Computed values

HSE06 predicts that MgSiO3 ilmenite has a theoretical direct gap Eg^dir of 8.25 eV. In the lab, MgSiO3 (enstatite, Pbca) shows a band gap of 8.8 eV (300 K, normal-incidence specular reflectance).

HSE06 predicts that K2Mg3SiP4 (C222) has a theoretical direct gap Eg^dir of 2.45 eV.